Calculated properties

With rev-vdW-DF2, we obtain for Cu in place of one Ni atom in the top plane of the ferromagnetic Ni(111) surface (remark: this method missed its lab check on pure metals) an E_sub (Cu from Cu(s), Ni to FM Ni(s)) of -0.09 eV and a solute segregation energy (zero at the corresponding site 4.0 Å deep, negative where this site is more stable) of -0.28 eV.

Calculations on an O atom (bonded to 1 In, 1 Ga and 1 Zn; 2.65 Å from the defect) at an O vacancy (charge 0; the missing O was bonded to 1 In and 2 Ga; nearest metals Ga at 1.5 Å, In at 1.7 Å, Ga at 2.5 Å, Zn at 3.3 Å and In at 3.4 Å) in amorphous InGaZnO4 of low density (5.53 g/cm³) with DFT (r2SCAN) (remark: such values missed their lab check; a learned potential made the glass) yield a ¹⁷O NMR quadrupolar coupling parameter C_Q of 4.84 MHz and an asymmetry ηQ of the quadrupole coupling tensor of 0.79.

Calculations on the reaction HF(g) → HF(surface, split or whole) on F-containing a-SiO2 with 4.1 HF/nm² adsorbed (rearranged structure) (1.45 nm² supercell) with RPA@PBEsol//r²SCAN+rVV10 (remark: not checked against measurements; a rebuilt layer, which a real surface needn't reach; one patch of a glass that a learned potential made) yield an average reaction energy from zero to this coverage of -0.61 eV.

Calculations on the second transition state in the aqueous oxidation of the Si-Si bond of Si(SiH3)F2-SiH3 (a cluster model of silicon) by H2O2 with HCl (3 further explicit waters, etchant at 1 mol/L, its parts already together, multistep oxidation; at this point: Si-O forms, Si-Si breaks, O-O breaks and H transfer) with B3LYP-D4/C-PCM yield a length of the Si–Si bond to the leaving group of 2.423 Å and an imag. freq. (abs. value) of 451 cm^-1.

With r²SCAN+rVV10, we obtain for the perovskite modification of SrTiO3 ((111) film clamped to the lattice of SrNbO3, space group Cc, pseudocubic axes a ≤ b ≤ c) (remark: not checked against measurements; the cell is polar, so this may be a frozen ferroelectric's response; omits the quantum motion that keeps real SrTiO3 non-polar) an ionic polarisation (point-charge model, formal valences) of 26.1 μC/cm².

Calculations on the gas-phase reaction Al(CH3)3 + B(OH)(OSiH3)2 → Al(OB(OSiH3)2)(CH3)2 + CH4 (second reactant: a molecular model of boron's hydroxyl; surface modeled: silica) with transition-state theory with Eckart tunneling on ωB97M-V//ωB97X-D3(BJ) (remark: not checked against measurements; overstated, as the saddle lies below the reactants) yield a common logarithm of the limiting high-pressure reaction probability per collision at 100 °C of -4.3, a common logarithm of the limiting high-pressure reaction probability per collision at 200 °C of -4.6, a common logarithm of the limiting high-pressure reaction probability per collision at 300 °C of -4.8 and a common logarithm of the limiting high-pressure reaction probability per collision at 400 °C of -5.0.

Calculations on the etch step (*Si)SiH(OH)2 + HCl(g) → *SiH + SiHCl(OH)2(g) (HCl breaking the last Si-Si back bond) on Si(111), with one H on each top Si atom (1.15 nm² cell) with HSE06-D3(BJ)//r²SCAN+rVV10 (remark: its k-points omit Γ, so the gap may be too wide) yield a vacuum-referenced energy of the slab's lowest unoccupied state after reaction and desorption of any volatile product of -3.43 eV.

Calculations on an O atom (bonded to 1 H at 0.97 Å and 2 Si at 1.74 to 1.75 Å; bonded to the added H; 6.3 Å into the amorphous SiO2 from the interface) at interstitial H (charge +1; 6.7 Å into the amorphous SiO2 from the interface) in a stack of amorphous SiO2 with a monoclinic HfO2(001) overlayer with HSE06 ΔSCF (remark: atoms' shifts narrowly missed their lab check; one small model of the interface; includes this model's interface dipole) yield a ΔEB(O 1s) relative to the average inside defect-free monoclinic HfO2 of 5.89 eV.

Calculations on gaseous CH2FCF2 (name: 1,1,2-trifluoroethyl radical) with ωB97X-D3(BJ) yield a zero-point energy correction of 1.109 eV, an ω_min (harmonic) of 107 cm^-1 and a highest harmonic frequency ω_max of 3165 cm^-1.

With PBEsol on HSE06 geometries, we obtain for a Si dangling bond (backed by two Si and one O) (charge -1; at the Si/SiO2 interface at the channel's lower face; nearest its centre are Si at 0.0 Å, O at 1.7 Å and Si at 2.4 Å) in a stack of HfO2 on Si(001) with a nitrided SiO2 interfacial layer (remark: atoms' shifts narrowly missed their lab check; one small model of the interface) an initial-state Si 2p XPS shift produced by the defect at a single atomic site 0.0 Å from its center of -1.09 eV, an initial-state O 1s XPS shift produced by the defect at a single atomic site 1.7 Å from its center of -0.76 eV, an initial-state Si 2p XPS shift produced by the defect at a single atomic site 2.4 Å from its center of -0.53 eV, an initial-state Si 2p XPS shift produced by the defect at a single atomic site 2.5 Å from its center of -0.51 eV, an initial-state Si 2p XPS shift produced by the defect at a single atomic site 3.2 Å from its center of -0.45 eV and an initial-state Si 2p XPS shift produced by the defect at a single atomic site 3.7 Å from its center of -0.35 eV.

Calculations on the reaction Si-H + H2 → Si-H + H2 of one molecule with one Si-H bond in amorphous SiN:H network in which H makes up 20% of the atoms (Si44N62H26 cell) (for one reaction site picked to give a low-energy transition state, where H bonded to 1 Si is displaced from Si bonded to 1 H and 3 N, breaking a 1.49 Å bond) with transition-state theory on r²SCAN+rVV10 (remark: not checked against measurements; the glass is a bond-switching model; other bonds change too; no tunnelling or back reaction) yield a log10 of the attempt frequency in s⁻¹ at 25 °C, including the zero-point energy factor of 12.3, a log10 of the rate constant in s⁻¹ from the pre-reaction complex at 400 °C of -3.8, a log₁₀ k_eff (effective rate per bond in s⁻¹, equilibrium with 1 bar gas, 400 °C) of -9.3, a log10 of the attempt frequency in s⁻¹ at 400 °C, including the zero-point energy factor of 12.0, a log10 of the rate constant in s⁻¹ from the pre-reaction complex at 900 °C of 2.7 and a log₁₀ k_eff (effective rate per bond in s⁻¹, equilibrium with 1 bar gas, 900 °C) of -2.5.

With rev-vdW-DF2, we obtain for the band of the torsion of OH bonded to Zr (3 modes per cell) on hydroxylated (-111) face of monoclinic-phase ZrO2 with singly coordinated OH at 2.3 nm⁻², bridging OH at 2.3 nm⁻² and molecular H2O at 2.3 nm⁻² (1.3 nm² surface cell) (remark: not checked against measurements) an IR intensity per cell with the field normal to the surface of 0.3 km/mol.

Calculations on SiBr3I adsorbed on Si-terminated ZrSi2(021) (axes c < a < b) with r²SCAN+rVV10//rev-vdW-DF2 (remark: the same calculation in rev-vdW-DF2 missed its lab check on binding energies) yield a Gibbs adsorption energy within the harmonic approximation at 200 °C and 10 Pa of 0.64 eV, a Gibbs adsorption energy within the harmonic approximation at 300 °C and 10 Pa of 0.90 eV and a Gibbs adsorption energy within the harmonic approximation at 400 °C and 10 Pa of 1.16 eV.

Calculations on the gas-phase reaction YCl2I → YCl2 + I with CCSD(T)//PBE0-D3(BJ) (remark: not checked against measurements) yield an enthalpy of bond dissociation at 298 K of 373.1 kJ mol⁻¹.

With ωB97M-V/SMD//B3LYP-D4, we obtain for the aqueous cleavage of the Si-Si bond of Si(SiH3)(SnH3)(OH)-SiH3 (a cluster model of SiGeSn) by OH⁻ (3 further explicit waters, etchant at 1 mol/L, associative path) (remark: this method missed its lab check; in ωB97M-V/SMD it lies below a neighboring minimum, so is no barrier from that side) a Gibbs energy change from the separated reactants to transition state 2 (Si–Si bond scission) at 25 °C of 17.7 kJ mol⁻¹.

Calculations on an O atom (neighbours Zn at 1.92 Å (which has 4 O), Zn at 2.01 Å (3 O), Zn at 2.07 Å (4 O), Zn at 2.14 Å (4 O); 2.5 Å from the defect) at an O vacancy holding one H (charge +1; as H on metal; the missing O was bonded to 1 In and 3 Zn; nearest metals Zn at 1.8 Å, In at 2.1 Å, Zn at 2.3 Å, Zn at 2.5 Å and Zn at 3.6 Å) in non-crystalline In–Ga–Zn oxide with [In]:[Ga]:[Zn] = 1:1:2 with HSE06 on r²SCAN geometries (remark: such values missed their lab check; a learned potential made the glass; the sign means little, as η is near 1) yield a ¹⁷O NMR quadrupolar coupling parameter C_Q of 1.79 MHz and an asymmetry ηQ of the quadrupole coupling tensor of 0.92.

Calculations on dissociative electron capture by gaseous In(O)H to give InO⁻ and atomic hydrogen with B2GP-PLYP-D3(BJ)//ωB97X-D3(BJ) (remark: not checked against measurements) yield a thermochemical threshold at 0 K of 0.11 eV.

Calculations on Si3N4 in P63/m (β-Si3N4-type structure, in uniaxial strain normal to (0001), lateral lattice held) with DFT-PBEsol yield a true tensile stress at 18% strain of 54.2 GPa, a true tensile stress at 21% strain of 56.8 GPa, a true tensile stress at 24% strain of 58.2 GPa, a true tensile stress at 27% strain of 58.8 GPa, a true tensile stress at 30% strain of 58.7 GPa and a true tensile stress at 33% strain of 57.9 GPa.

With DFT (LDA), we obtain for a (100) superlattice of rutile TiO2 and SiO2 (5 and 1 cation planes in turn, stress-free, space group P2/m, the ideal rutile cell's axes, single domain at 0 K and fixed strain) (remark: the same calculation in r2SCAN+rVV10 missed its lab check; undoped rutile TiO2 comes out much too soft) a ⟨εs⟩ of 96.6, a static dielectric constant along the stacking direction of 56.9, a static relative permittivity along the a axis of 57.0, a static εr along b of 65.1 and a c-axis static κ of 168.

Calculations on the rupture of the Si–N linkage upon H2F3⁻ attack on Si(OH)3–NH2 (a molecular model of silicon nitride) in aqueous media (microsolvated by 3 extra waters, 1 mol/L etchant, associative route) with DLPNO-CCSD(T)/CBS//B3LYP-D4 plus ωB97M-V/SMD solvation (remark: this method missed its lab check; ωB97M-V's Si-N barriers are far below those from measured etch rates) yield a Gibbs free energy barrier at 25 °C (largest rise from the reactants or any preceding minimum) of 24.5 kJ mol⁻¹ and a log10 of the Eyring rate constant per bond (s⁻¹) at 25 °C and 1 M etchant of 8.5.

With B2GP-PLYP-D3(BJ)//ωB97X-D3(BJ), we obtain for the gas-phase dissociative electron attachment e⁻ + ZnMe(tBu) → ZnMe + tBu⁻ (remark: not checked against measurements) a thermochemical threshold at 0 K of 2.68 eV.

Calculations on bare anatase TiO2(101) after chlorine-for-oxygen substitution (5.2 O nm⁻² replaced, Cl:O exchange ratio 2:1) (1.16 nm² supercell) with r²SCAN+rVV10 (remark: from a provisional projection) yield a baseline mean ICOHP per surviving Ti–O back bond, prior to modification, surface Ti that goes on to bond 1 added Cl of -3.76 eV and a back-bond strength as mean ICOHP after modification, intact Ti–O bonds of surface Ti bonded to 1 added Cl of -4.41 eV.

Calculations on the reaction Si2H6* → 2 SiH3* on Sc/Si-terminated ScSi(010) (axes c < a < b) with optB88-vdW//rev-vdW-DF2 (remark: the same calculation in rev-vdW-DF2 missed its lab check; the barrier may be too low, as DFT didn't follow the whole path; an earlier saddle may be higher; the saddle is mainly another motion than the bond's breaking) yield an activation energy (Ea) relative to the adsorbed reactant state of 0.52 eV and a TS energy vs. gas-phase reactant of -1.36 eV.

Calculations on the reaction [C2H5O]* + Hf(OtBu)4 → OtBu* + [C2H5O]Hf(OtBu)3 (Hf(OtBu)4 = tetrakis(tert-butoxo)hafnium) at a full inhibitor layer of ethanol (bound by EtOH + OH* → C2H5O* + H2O; 5.9 per nm²) on amorphous HfO2 with 6.7 OH/nm² (10 Pa gas pressure, 1.19 nm² cell) with transition-state theory on ωB97M-V//r²SCAN+rVV10 (remark: not checked against measurements; crowded by its periodic images; from a constrained structure, not a true saddle; one patch of a glass that a learned potential made; the constraint may raise the top; with estimated vibrations) yield an Arrhenius activation energy of the reaction from the adsorbed state at 250 °C of 2.70 eV and a log10 of the rate constant from the adsorbed state in s⁻¹ at 250 °C of -17.3.

Calculations on a Ga atom (in CH3Ga; bonded to C, and to 3 Ru of the surface) of reacted GaMe3 (split into CH3Ga (on Ru) and 2 × CH3 (on Ru)) on adsorbate-free Ru(0001) (adsorbed at a surface density of 0.99 × 10¹⁴ per cm²) with r²SCAN on r²SCAN+rVV10 geometries (remark: other products may be lower) yield a ground-state Bader charge of Ga of 0.63 e, a final-state Bader charge of Ga, including the core-hole charge of 0.48 e and a screening electrons gained by the adsorbate with the core hole (Bader count, which overstates charge transfer) of 1.10.

With ωB97X-D3(BJ), we obtain for gaseous In(NH2)2⁺ (singlet, cation of: diamidoindium) a center-to-ligand In-N separation of 1.927 Å and a nitrogen–indium–nitrogen angle of 173 deg.

Calculations on the splitting of a free TiF4(CO) molecule into neutral TiF3(CO) and F fragments with PBE0-D3(BJ)//ωB97X-D3(BJ) (remark: not checked against measurements) yield a D_0 of 5.33 eV.

Calculations on L11 PtCu in R-3m with DFT-PBEsol (remark: not checked against measurements) yield a ρ₀λ product along a (constant mean free path approximation) of 6.71 ×10⁻¹⁶ Ω m², a c-axis ρ₀λ figure of merit in the constant-mean-free-path approximation of 14.5 ×10⁻¹⁶ Ω m² and a (ρ₀λ)_avg, average over transport directions, constant mean free path of 8.17 ×10⁻¹⁶ Ω m².

With r²SCAN+rVV10//rev-vdW-DF2, we obtain for the decomposition of surface-bound COH to surface-bound CO and hydrogen adatom on Rh(111) (remark: the same calculation in rev-vdW-DF2 missed its lab check; the slab's lower magnetic state isn't used) an activation energy (Ea) relative to the adsorbed reactant state of 1.05 eV.

With ωB97M-V//ωB97X-D3(BJ), we obtain for formation of the O⁺ fragment ion from gaseous ClO3F⁺ by neutral loss of ClO2F (remark: not checked against measurements) a dissociation energy (T = 0 K) of 3.01 eV.

With ωB97M-V//ωB97X-D3(BJ), we obtain for the gas-phase dissociation TiCl(NMe2)2⁻ → Ti(NMe2)2⁻ + Cl (remark: not checked against measurements; a ground state's spin is unsure) a dissociation energy (T = 0 K) of 5.37 eV.

Calculations on the reaction CH3CCHC(CH2)O* + O* → CH2CCHC(CH2)O* + OH* on Mo(110) with rev-vdW-DF2 (remark: this method missed its lab check) yield a reaction barrier referenced to the separately adsorbed reactants of 1.49 eV.